Calculated properties

## hexagonal Pd6HfGe6 in No. 191
DFT-LDA results
density of states within about 0.4 eV of the Fermi energy: 0.510 states/eV per atom

## KRbLiHgF6 in P4/nmm
r2SCAN-L results
density of states within about 0.4 eV of the Fermi energy: 0.458 states/eV per atom

## orthorhombic SnGa2MgN4 in No. 25, constrained to the MgSc2SnN4 lattice
r²SCAN results
calculated minimum direct band gap: 0.565 eV

## orthorhombic Ti5Co6Ta in No. 65
DFT-LDA results
remark: doubtful
magnetization M: 0.00 Bohr magnetons per atom

## rhombohedral Sc2SiO in No. 166
HSE results
calculated energy band gap: 0.00 eV

## VMn2Si in P4/mmm
GGA-PBEsol results
mean atomic volume: 11.0 A^3/atom

## Pb4SSeTe2 in Imma
GGA-PBEsol results
conduction-band effective mass: 0.12 m_e

## triclinic GaYI2Cl2 in No. 2, biaxially strained by -1% in the (001) plane
r2SCAN+rVV10 results
maximum first-shell Ga–neighbour separation r_max: 3.257 Å
ε_zz (z normal to the (001) plane): 0.901 %

## tetragonal USbSe in No. 129
rVV10 results
density of states within about 0.2 eV of the Fermi energy: 1.234 states/eV per atom
spin polarisation of the electronic states near the Fermi level: 80.50 %
largest atomic spin magnetic moment: 2.459 μ_B
expt.: ordered moment 1.5 μB (ZrSiS type, for U)

## hexagonal MnHf3Sc3TeSe in No. 174, spin-polarized, FM
WC results
magnetization M: 0.11 Bohr magnetons per atom

## Cd2Pt6Si in C2/m
r²SCAN results
calculated energy band gap: 0.00 eV

## hexagonal SnPbAg2O4 in No. 187, 6 GPa
r²SCAN results
mean atomic volume: 15.8 A^3/atom

## CrW3C2N2 in P-6m2
revTPSS results
mean atomic volume: 9.7 A^3/atom

## monoclinic Al2Ga3N3Sb2 in No. 8
GGA-PBEsol results
calculated energy band gap: 0.00 eV

## rhombohedral Fe3TiHfAs2 in No. 160
revTPSS results
enthalpy of formation: -0.55 eV/atom

## L12 Fe3Ge, ε = +2% along [001], all other strain components zero
DFT-LDA results
magnetization M: 1.45 Bohr magnetons per atom
expt.: unstrained Fe3Ge (cubic L1_2 (ε1), Pm-3m): saturation moment per atom 1.65 μB (0 K)

## triclinic C24H12B2N4S4 in No. 2, 2 GPa
r2SCAN+D3(BJ) results
calculated energy band gap: 0.65 eV

## orthorhombic PbCdK2 in No. 63
optB88-vdW results
lowest optical phonon frequency at Γ (imaginary shown as negative): 40.65 cm-1

## rhombohedral TiNiO3 in No. 155, biaxially strained by -3% in the (0001) plane
PBEsol+DMFT results
remark: not the ground state
largest persistent d-electron local moment in the paramagnet: 1.830 μ_B
largest instantaneous d-electron local moment: 1.883 μ_B

## hexagonal Ag5Ta in No. 189
PET-OMat-S (machine-learned potential) results
remark: without LO-TO splitting
highest optical phonon frequency at Γ: 162 cm-1

## orthorhombic Zn4SSe2Te in No. 25, 1 GPa
WC results
mean atomic volume: 23.0 A^3/atom

## tetragonal SnAu6Pd in No. 139
DFT-LDA results
enthalpy of formation: -0.12 eV/atom

## NbMoSi2C4 in P3m1
r2SCAN+SOC results
enthalpy of formation: 0.15 eV/atom

## tetragonal Bi4RuBr2 in No. 87, biaxially strained by +3% in the (110) plane
rev-vdW-DF2 results
remark: doubtful: the cells may differ in a second way, such as a distortion that only some of them made, so their differences needn't come from the stated change
conduction-band effective mass: 0.52 m_e

## BaAuSn in Pnma
PET-OMat-S (machine-learned potential) results
B_0: 40 GPa

## Cu2Al5 in R-3m, +0.8% biaxial strain in the (0001) plane
EAM (force field) results
strain-induced change in total energy: 0.939 meV/atom
average in-plane normal stress (+ tensile, − compressive): 1.216 GPa

## orthorhombic NbTaSe in No. 74
HSE06+D3(BJ) results
remark: doubtful: it includes the strain energy of another functional's geometry
enthalpy of formation: -0.60 eV/atom

## tetragonal HfSiSe in No. 129, biaxially strained by -1% in the (100) plane
GGA-PBEsol results
lowest optical phonon frequency at Γ (imaginary shown as negative): 96.56 cm-1

## monoclinic Pt7Mn3 in No. 12, -2% strain applied along the [010] axis
r²SCAN results
magnetization M: 1.36 Bohr magnetons per atom

## calcite-type FeBO3 in R-3c, +2% uniaxial strain along [0001]
r²SCAN results
remark: doubtful
conduction-band effective mass: 3.66 m_e

## trigonal Zn3Cd4MgS8 in No. 156, -0.8% strain applied along the [0001] axis
HSE results
calculated energy band gap: 2.42 eV

## trigonal Zn6Hg2S7Se in No. 156
Stillinger-Weber (force field) results
lowest optical phonon frequency at Γ (imaginary shown as negative): 23.62 cm-1